{"compound": "Pd3AuSn", "system": "(001) thin film, ca. 9 Å thick, in the ordered crystal's own setting", "method": "mTASK", "E_vac − EF [eV]": 4.42}
{"compound": "CuSnBiTe3 (1 0 0)", "space_group": "P2_1/m", "system": "thickness t = 9.0 Å", "method": "vdW-DF2", "remark": "doubtful", "E_vac − EF [eV]": 4.33}
{"compound": "Pt2AuSn4 (0001)", "space_group": "R-3m", "system": "thickness t = 9.2 Å", "method": "BEEF-vdW", "E_vac − EF [eV]": 4.20}
{"compound": "Ti4GaC2S (11-20)", "space_group": "P-6m2", "system": "thickness t = 6.2 Å", "method": "r2SCAN meta-GGA", "E_vac − EF [eV]": 3.46}
{"compound": "Pb5SnS6 (0 1 0)", "space_group": "C2/m", "system": "thickness t = 6.2 Å", "method": "r2SCAN meta-GGA", "remark": "doubtful", "E_vac − EF [eV]": 3.73}
{"compound": "HfTaC2", "space_group": "P4/nmm", "system": "(110) surface, 11.3 Å film", "method": "r2SCAN meta-GGA", "E_vac − EF [eV]": 3.44}
{"compound": "Ti4Co5Ag (1 1 0)", "space_group": "P4/mmm", "system": "thickness t = 4.2 Å", "method": "r2SCAN meta-GGA", "E_vac − EF [eV]": 4.10}
{"compound": "PtNi3 (11-20)", "space_group": "R-3m", "system": "thickness t = 7.8 Å", "method": "HSE06 hybrid DFT", "remark": "doubtful", "E_vac − EF [eV]": 4.43}
{"compound": "Gd2AgZn (1 1 0)", "space_group": "P4/mmm", "system": "thickness t = 7.6 Å", "method": "PBEsol+U+SOC", "E_vac − EF [eV]": 3.38}
{"compound": "HfZr2Ag (1 1 0)", "space_group": "P4/mmm", "system": "thickness t = 6.7 Å", "method": "HSE12s", "E_vac − EF [eV]": 3.84}
{"compound": "CuZnBi", "system": "nanosheet", "method": "DFT-LDA", "E_vac − EF [eV]": 4.32}
{"compound": "V9W", "space_group": "P21/m", "system": "(010) surface, 6.3 Å film", "method": "DFT (PBEsol)", "E_vac − EF [eV]": 4.91}